First-principles data

Crystal & Symmetry & Case & Functional & Remark & Magnetic moment per atom [Bohr magnetons per atom] \\
\hline
CaRuO$_2$Se & P4/mmm, #123 & P = 15 GPa & HSE06 & doubtful & 0.24 \\